Computed values

Q: What does PBE0-D3(BJ)//ωB97X-D3(BJ) give for the gas-phase dissociative ionization e⁻ + Se(OMe)2 → Se(OMe) + OCH3⁺ (rearranged) + 2 e⁻ (remark: not checked against measurements)?
A: The thermochemical reaction threshold ΔE(0 K) is 9.64 eV.

Task: estimate the CCSD(T)//ωB97X-D3(BJ) result for the electron-induced dipolar dissociation of gaseous NClBr₂ into Cl⁻ and NBr₂⁺ (remark: not checked against measurements).
Answer: thermochemical reaction threshold ΔE(0 K) 7.58 eV

Q: What does CCSD(T)//ωB97X-D3(BJ) give for the gas-phase dissociative electron attachment e⁻ + CoCl2(OH2) → CoCl2⁻ + H2O (remark: not checked against measurements)?
A: The thermochemical reaction threshold ΔE(0 K) is -1.76 eV.

Task: estimate the r2SCAN-D4//ωB97X-D3(BJ) result for the gas-phase dissociative electron attachment e⁻ + GaMe2(NEt2) → GaMe(NEt2) + CH3⁻ (remark: not checked against measurements).
Answer: thermochemical reaction threshold ΔE(0 K) 3.14 eV

Q: What does PBE0-D3(BJ)//ωB97X-D3(BJ) give for dissociative electron attachment to gas-phase YCl₂ yielding Cl⁻ and YCl (remark: not checked against measurements)?
A: The thermochemical reaction threshold ΔE(0 K) is 1.58 eV.

Q: What does CCSD(T)//ωB97X-D3(BJ) give for the gas-phase dissociative electron attachment e⁻ + Se(vinyl) → Se⁻ + C2H3 (remark: not checked against measurements)?
A: The thermochemical reaction threshold ΔE(0 K) is 1.17 eV.

Task: estimate the PBE0-D3(BJ)//ωB97X-D3(BJ) result for the gas-phase dissociative ionization e⁻ + AlCl(OtBu) → Al(OtBu)⁺ + Cl + 2 e⁻ (remark: not checked against measurements).
Answer: thermochemical reaction threshold ΔE(0 K) 11.50 eV

Task: estimate the ωB97M-V//ωB97X-D3(BJ) result for the gas-phase dissociative electron attachment e⁻ + SiCl2(PMe3) → SiCl(PMe3) + Cl⁻ (remark: not checked against measurements).
Answer: thermochemical reaction threshold ΔE(0 K) 0.74 eV

Task: estimate the ωB97M-V//ωB97X-D3(BJ) result for the gas-phase dissociative ionization e⁻ + GeMe(OH) → Ge(OH)⁺ + CH3 + 2 e⁻ (remark: not checked against measurements).
Answer: thermochemical reaction threshold ΔE(0 K) 9.56 eV

Task: estimate the r2SCAN-D4//ωB97X-D3(BJ) result for the gas-phase ion-pair formation e⁻ + GeCl3(OiPr) → GeCl2(OiPr)⁺ + Cl⁻ + e⁻ (remark: not checked against measurements).
Answer: thermochemical reaction threshold ΔE(0 K) 8.11 eV

Q: What does ωB97M-V//ωB97X-D3(BJ) give for dissociative electron attachment to gas-phase MoOCl yielding O⁻ and MoCl (remark: not checked against measurements; unsure, as CCSD(T) disagrees)?
A: The thermochemical reaction threshold ΔE(0 K) is 4.59 eV.

Q: What does PBE0-D3(BJ)//ωB97X-D3(BJ) give for the gas-phase dissociative ionization e⁻ + ZnCl(acac) → Zn(acac)⁺ + Cl + 2 e⁻ (acac: acetylacetonato) (remark: not checked against measurements)?
A: The thermochemical reaction threshold ΔE(0 K) is 11.36 eV.

Q: What does ωB97M-V//ωB97X-D3(BJ) give for the gas-phase dissociative electron attachment e⁻ + ZnMeF → ZnMe + F⁻ (remark: not checked against measurements)?
A: The thermochemical reaction threshold ΔE(0 K) is 2.19 eV.

Q: What does r2SCAN-D4//ωB97X-D3(BJ) give for the electron-induced heterolysis NbO(NH₂) → NbO⁺ + NH₂⁻ in the gas phase (remark: not checked against measurements)?
A: The thermochemical reaction threshold ΔE(0 K) is 10.49 eV.

Q: What does PBE0-D3(BJ)//ωB97X-D3(BJ) give for the gas-phase ion-pair formation e⁻ + SiMe3(OtBu) → SiMe2(OtBu)⁺ + CH3⁻ + e⁻ (remark: not checked against measurements)?
A: The thermochemical reaction threshold ΔE(0 K) is 9.65 eV.

Q: What does B2GP-PLYP-D3(BJ)//ωB97X-D3(BJ) give for dissociative electron attachment to gas-phase FeBr₂(CO) yielding Br⁻ and FeBr(CO) (remark: not checked against measurements)?
A: The thermochemical reaction threshold ΔE(0 K) is -0.56 eV.

Q: What does B2GP-PLYP-D3(BJ)//ωB97X-D3(BJ) give for the gas-phase dissociative ionization e⁻ + PCl2(SMe) → PCl(SMe)⁺ + Cl + 2 e⁻ (remark: not checked against measurements)?
A: The thermochemical reaction threshold ΔE(0 K) is 10.70 eV.

Q: What does ωB97M-V//ωB97X-D3(BJ) give for the gas-phase dissociative electron attachment e⁻ + GeMe3(SiH3) → GeMe2(SiH3) + CH3⁻ (remark: not checked against measurements)?
A: The thermochemical reaction threshold ΔE(0 K) is 3.24 eV.

Task: estimate the PBE0-D3(BJ)//ωB97X-D3(BJ) result for the gas-phase dissociative ionization e⁻ + Ge(OMe)2 → Ge(OMe)⁺ + OCH3 + 2 e⁻ (remark: not checked against measurements).
Answer: thermochemical reaction threshold ΔE(0 K) 10.30 eV

Q: What does PBE0-D3(BJ)//ωB97X-D3(BJ) give for the gas-phase ion-pair formation e⁻ + FeCpCl(CO)2 → FeCp(CO)2⁺ + Cl⁻ + e⁻ (remark: not checked against measurements)?
A: The thermochemical reaction threshold ΔE(0 K) is 6.35 eV.

Task: estimate the ωB97M-V//ωB97X-D3(BJ) result for the gas-phase electron-impact dissociative ionization FeH(CO)₂ + e⁻ → CO⁺ + FeH(CO) + 2e⁻ (remark: not checked against measurements; a ground state's spin is unsure).
Answer: thermochemical reaction threshold ΔE(0 K) 14.88 eV

Q: What does PBE0-D3(BJ)//ωB97X-D3(BJ) give for H atom loss on electron ionization of gaseous CF₃CH₂ leaving a rearranged CF₃CH⁺ cation and 2 free electrons (parent molecule: 2,2,2-trifluoroethyl radical) (remark: not checked against measurements)?
A: The thermochemical reaction threshold ΔE(0 K) is 12.25 eV.

Task: estimate the B2GP-PLYP-D3(BJ)//ωB97X-D3(BJ) result for the SiH₃⁻ + Se(SiH₃) fragmentation channel in DEA to gaseous Se(SiH₃)₂ (remark: not checked against measurements).
Answer: thermochemical reaction threshold ΔE(0 K) 2.01 eV

Q: What does B2GP-PLYP-D3(BJ)//ωB97X-D3(BJ) give for the gas-phase dissociative electron attachment e⁻ + Fe(CO)3(CNMe) → Fe(CO)3⁻ + CNMe (CNMe: methyl isocyanide) (remark: not checked against measurements; a ground state's spin is unsure; spin-contaminated)?
A: The thermochemical reaction threshold ΔE(0 K) is -0.03 eV.

Q: What does ωB97M-V//ωB97X-D3(BJ) give for the gas-phase dissociative electron attachment e⁻ + HNCO → HNC + O⁻ (parent molecule: isocyanic acid) (remark: not checked against measurements)?
A: The thermochemical reaction threshold ΔE(0 K) is 4.28 eV.

Task: estimate the B2GP-PLYP-D3(BJ)//ωB97X-D3(BJ) result for the appearance of Cl⁺ from gaseous SiFClI under electron impact (co-products: SiFI + 2 e⁻) (remark: not checked against measurements).
Answer: thermochemical reaction threshold ΔE(0 K) 15.74 eV

Q: What does CCSD(T)//ωB97X-D3(BJ) give for AlH⁻ formation by electron attachment to gas-phase AlHBr with loss of a neutral bromine atom (remark: not checked against measurements)?
A: The thermochemical reaction threshold ΔE(0 K) is 2.70 eV.

Q: What does B2GP-PLYP-D3(BJ)//ωB97X-D3(BJ) give for the gas-phase dissociative electron attachment e⁻ + Te(OH)(OMe) → Te(OMe) + OH⁻ (remark: not checked against measurements)?
A: The thermochemical reaction threshold ΔE(0 K) is 1.07 eV.

Q: What does ωB97M-V//ωB97X-D3(BJ) give for the gas-phase dissociative ionization e⁻ + YCp3 → YCp2⁺ + Cp + 2 e⁻ (remark: not checked against measurements)?
A: The thermochemical reaction threshold ΔE(0 K) is 8.84 eV.

Task: estimate the r2SCAN-D4//ωB97X-D3(BJ) result for the gas-phase ion-pair formation e⁻ + BCl(OEt) → BCl⁻ + OEt⁺ (rearranged) + e⁻ (remark: not checked against measurements).
Answer: thermochemical reaction threshold ΔE(0 K) 10.56 eV

Q: What does B2GP-PLYP-D3(BJ)//ωB97X-D3(BJ) give for the gas-phase dissociative ionization e⁻ + MgCpBr → MgBr + Cp⁺ + 2 e⁻ (remark: not checked against measurements)?
A: The thermochemical reaction threshold ΔE(0 K) is 11.76 eV.

Task: estimate the ωB97M-V//ωB97X-D3(BJ) result for the gas-phase dissociative ionization e⁻ + MoCp → Mo⁺ + Cp + 2 e⁻ (remark: not checked against measurements).
Answer: thermochemical reaction threshold ΔE(0 K) 9.29 eV